DFT results

rhombohedral ScBiSe2Te in #160 by DFT-LDA -> E_f -0.89 eV per atom
monoclinic TiHfN2 in #12, C2/m order by DFT-LDA (remark: doubtful: it includes the strain energy of another functional's geometry) -> E_f -2.10 eV per atom
rhombohedral Al3YO6 in #146 by GGA-PBE (remark: doubtful: it includes the strain energy of another functional's geometry) -> E_f -3.03 eV per atom
trigonal TaMoW2S8 in #156 by SCAN (remark: doubtful: it includes the strain energy of another functional's geometry) -> E_f -0.93 eV per atom
trigonal GaInSb2 in #156 by PET-OMAD-S+D3(BJ) (machine-learned potential) -> E_f 0.00 eV per atom
trigonal CdPb2SeTe2 in #164 by r²SCAN+SOC -> E_f -0.46 eV per atom
EuIr4C4 in P42/nmc by PBE+U -> E_f 0.73 eV per atom
Pb3Si5 in Amm2 by PET-MAD-S 1.6 (machine-learned potential) -> E_f 0.35 eV per atom
La2AsN in P4/mmm by GGA-PBE -> E_f -1.08 eV per atom
hexagonal RuFe7 in #187 by PET-OMat-S (machine-learned potential) -> E_f 0.08 eV per atom
orthorhombic Ni3CoGe2Si2 in #25 by PET-OMat-S (machine-learned potential) (remark: doubtful) -> E_f -0.30 eV per atom
rhombohedral PbSrF4 in #166 by GGA-PBE -> E_f -3.14 eV per atom
emplectite (BiCuS2) by r²SCAN+D3(BJ) (remark: doubtful: it includes the strain energy of another functional's geometry) -> E_f -0.42 eV per atom [lab value: formation enthalpy = -138.2 kJ/mol (298 K, EMF)]
rhombohedral SnZnMgSiO6 in #146 by GGA-PBE -> E_f -2.08 eV per atom
tetragonal Sr2SbNbO6 in #87 by revTPSS -> E_f -2.40 eV per atom
Co2Pd2SiGe in P-6m2 by DFT-LDA (remark: not the ground state; doubtful: it includes the strain energy of another functional's geometry) -> E_f -0.22 eV per atom